Si(100)-(2×1) with one F on each dimer atom and adsorbed NO, coverage 0.85 per nm², reacted: its N on 2 Si, its O on 1 Si, inserted into a surface bond, and in the surface 2 Si-Si bonds opened | rev-vdW-DF2//r2SCAN+rVV10 (remark: not checked against measurements; other products may be lower) | reactive chemisorption energy, gas-phase reference (negative = exothermic) -1.90 eV
XeF2 adsorption on chlorinated rutile-phase TiO2(110) (2.6 Cl_t and 2.6 Cl_br per nm²), coverage 0.87 per nm², reacted: split into Xe (unbound) and 2 × F (on Ti), 2 Xe-F bonds opened | r2SCAN+rVV10 (remark: not checked against measurements; depends on the slab's thickness; other products may be lower) | reactive chemisorption energy, gas-phase reference (negative = exothermic) -3.77 eV
butanal adsorbed on amorphous Si3N4 with 4.3 NH2 and 4.3 NH per nm², coverage 0.86 per nm², reacted: its O on 1 Si, 1 of its C on 1 N, inserted into a surface bond, and in the surface 1 Si-N bond opened | rev-vdW-DF2//r2SCAN+rVV10 (remark: not checked against measurements; one small patch, and a learned potential made the glass; the surface is metastable, as it has a lower form; other products may be lower) | reactive chemisorption energy, gas-phase reference (negative = exothermic) -1.49 eV
SiH3Cl adsorbed on bare Ir(111), coverage 0.98 per nm², reacted: split into SiCl (on Ir) and 3 × H (on Ir), 3 Si-H bonds opened | vdW-DF2 (remark: the same calculation in r2SCAN+rVV10 missed its lab check) | reactive chemisorption energy, gas-phase reference (negative = exothermic) -1.88 eV
SiMe3Cl adsorbed on bare TiN(111), ending in Ti, coverage 1.08 per nm², reacted: split into SiC2H4 (on Ti), 3 × H (on Ti), CH2 (on Ti) and Cl (on Ti), 1 Si-C, 1 Si-Cl and 3 C-H bonds opened | vdW-DF2 (remark: the same calculation in r2SCAN+rVV10 missed its lab check; other products may be lower) | reactive chemisorption energy, gas-phase reference (negative = exothermic) -7.43 eV
atomic F adsorbed on α-cristobalite SiO2(101) with 4.9 single silanols per nm², coverage 0.61 per nm², reacted: HF (with H from the surface, unbound) | rev-vdW-DF2//r2SCAN+rVV10 (remark: the same calculation in r2SCAN+rVV10 missed its lab check; other products may be lower) | reactive chemisorption energy, gas-phase reference (negative = exothermic) -1.36 eV
XeF2 adsorbed on bare cubic TaN(100), distorted, coverage 0.65 per nm², reacted: split into Xe (on Ta) and 2 × F (on Ta), 2 Xe-F bonds opened | vdW-DF2 (remark: the same calculation in r2SCAN+rVV10 missed its lab check; the clean slab has a lower form in this method; the thin slab distorts; the surface is metastable, as it has a lower form) | reactive chemisorption energy, gas-phase reference (negative = exothermic) -8.48 eV
Ge(100)-(2×1) with one H on each dimer atom and adsorbed NH2, coverage 0.78 per nm², reacted: NH3 (with H from the surface, unbound) | rev-vdW-DF2//r2SCAN+rVV10 (remark: not checked against measurements; other products may be lower) | reactive chemisorption energy, gas-phase reference (negative = exothermic) -2.10 eV
SiH3Cl on hydroxylated monoclinic HfO2(-111) with 2.3 terminal and 2.3 bridging OH per nm², coverage 0.76 per nm², reacted: split into SiH3 (on Hf and O) and Cl (on Hf), 1 Si-Cl bond opened | RPBE-D3//r2SCAN+rVV10 (remark: not checked against measurements; other products may be lower) | reactive chemisorption energy, gas-phase reference (negative = exothermic) -1.26 eV
MoO2Cl2 adsorbed on Si0.5Ge0.5(100) terminated by OH at every dimer Si and H at every dimer Ge, on alternating sides of the row, coverage 0.82 per nm², reacted: split into MoOCl2 (on Ge and H) and O (on Ge and Si), 1 Mo-O bond opened | r2SCAN+rVV10 (remark: not checked against measurements; one random arrangement of the alloy; other products may be lower) | reactive chemisorption energy, gas-phase reference (negative = exothermic) -1.19 eV
H2S on clean α-Al2O3(1-102), coverage 0.82 per nm², reacted: split into SH (on Al) and H (on O), 1 S-H bond opened | r2SCAN+rVV10 (remark: not checked against measurements; other products may be lower) | reactive chemisorption energy, gas-phase reference (negative = exothermic) -1.40 eV
ZnMe2 adsorbed on bare β-Ga2O3(010), coverage 0.73 per nm², reacted: split into ZnCH3 (on O) and CH3 (on Ga), 1 Zn-C bond opened | HSE06-D3//r2SCAN+rVV10 (remark: not checked against measurements; the surface is metastable, as it has a lower form; other products may be lower) | reactive chemisorption energy, gas-phase reference (negative = exothermic) -3.07 eV
GaCl3(ads) on a-InGaZnO4, OH site density 6.9 /nm², coverage 0.86 per nm², reacted: split into GaCl2 (on O) and Cl (on Zn), 1 Ga-Cl bond opened | HSE06-D3//r2SCAN+rVV10 (remark: not checked against measurements; one small patch, and a learned potential made the glass; counts from the monomer, though the vapour can be largely dimers; the surface is metastable, as it has a lower form; other products may be lower) | reactive chemisorption energy, gas-phase reference (negative = exothermic) -2.64 eV
H2S adsorbed on bare Ru(10-10), coverage 1.09 per nm², reacted: split into S (on Ru) and 2 × H (on Ru), 2 S-H bonds opened | rev-vdW-DF2 (remark: the same calculation in r2SCAN+rVV10 missed its lab check; other products may be lower) | reactive chemisorption energy, gas-phase reference (negative = exothermic) -3.95 eV
NF3 adsorbate on the clean (110) surface of tungsten, coverage 0.88 per nm², reacted: split into N (on W) and 3 × F (on W), 3 F-N bonds opened | vdW-DF2 (remark: the same calculation in r2SCAN+rVV10 missed its lab check; other products may be lower) | reactive chemisorption energy, gas-phase reference (negative = exothermic) -11.78 eV
H2S adsorbed on the hydroxylated bixbyite Y2O3 (111) surface (3.1 bridging OH nm⁻²), coverage 0.52 per nm², reacted: split into SH (on Y) and H (on O), 1 S-H bond opened | RPBE-D3//r2SCAN+rVV10 (remark: not checked against measurements; other products may be lower) | reactive chemisorption energy, gas-phase reference (negative = exothermic) -1.71 eV
SiMe2(NMe2)2 adsorbed on Co(0001), with a full layer of H in fcc hollows, coverage 1.19 per nm², reacted: SiC6H19N2 (with H from the surface, unbound) | rev-vdW-DF2 (remark: not checked against measurements; other products may be lower) | reactive chemisorption energy, gas-phase reference (negative = exothermic) -0.59 eV
SiMe3(NHSiMe3) adsorbed on bare monoclinic WO3(001), coverage 0.92 per nm², reacted: split into Si2C5H16N (on O) and CH3O (with O from the surface, unbound), 1 Si-C bond opened | r2SCAN+rVV10 (remark: not checked against measurements; electrons probably enter the slab's conduction band, so it's sensitive to the cell and method; other products may be lower) | reactive chemisorption energy, gas-phase reference (negative = exothermic) -1.48 eV
H2O2 on hydroxylated monoclinic ZrO2(-111) with 4.5 bridging OH per nm², coverage 0.75 per nm², reacted: split into O2H (on Zr) and H (on O), 1 O-H bond opened | rev-vdW-DF2//r2SCAN+rVV10 (remark: not checked against measurements; other products may be lower) | reactive chemisorption energy, gas-phase reference (negative = exothermic) -1.44 eV
AlMe2Cl adsorbed on GaAs(110), with one OH on each top Ga and one H on each top As, coverage 0.74 per nm², reacted: AlC2H8OCl (with H2O from the surface, on Ga) | rev-vdW-DF2//r2SCAN+rVV10 (remark: not checked against measurements; counts from the monomer, though the vapour can be largely dimers; the surface is metastable, as it has a lower form; other products may be lower) | reactive chemisorption energy, gas-phase reference (negative = exothermic) -2.03 eV
GaMe3 adsorbed on bare Mo(110), coverage 0.89 per nm², reacted: split into GaCH3 (on Mo) and 2 × CH3 (on Mo), 2 Ga-C bonds opened | rev-vdW-DF2 (remark: the same calculation in r2SCAN+rVV10 missed its lab check; other products may be lower) | reactive chemisorption energy, gas-phase reference (negative = exothermic) -3.49 eV
SiH2I2 adsorbate on hexagonal La2O3(0001) bearing 10.0 OH per nm² from hydroxylation, coverage 0.83 per nm², reacted: split into SiH2I (on O) and I (on La), 1 I-Si bond opened | r2SCAN+rVV10 (remark: not checked against measurements; one of several forms of this termination; the surface is metastable, as it has a lower form; other products may be lower) | reactive chemisorption energy, gas-phase reference (negative = exothermic) -3.26 eV
GeH4 adsorbed at the bare (10-10) facet of AlN, coverage 1.08 per nm², reacted: split into GeH3 (on N) and H (on Al), 1 Ge-H bond opened | rev-vdW-DF2//r2SCAN+rVV10 (remark: not checked against measurements; other products may be lower) | reactive chemisorption energy, gas-phase reference (negative = exothermic) -1.88 eV